Simulation summary

| compound | symmetry | system | method | result |
|---|---|---|---|---|
| AgS2Y | R3m, no. 160 | - | r2SCAN+rVV10 | calculated density 4.64 g cm⁻³; energy relative to the most stable decomposition products 51 meV atom⁻¹; cohesive energy of the solid 4.94 eV/atom |
| AgGd2O4 | Cmce, no. 64 | - | HSE | computed direct band gap 1.53 eV |
| NiV2Te2O10 | P-1 | - | r2SCAN+U | calculated density 5.35 g cm⁻³; energy relative to the most stable decomposition products -9 meV atom⁻¹ |
| AlCNb3 | Cmcm, no. 63 | dilute Rh impurity | r²SCAN | E_sol(Rh) -0.06 eV; enthalpy of dissolution per Rh atom at saturation 1.58 eV; Rh solute misfit volume ΔV -0.4 Å³ |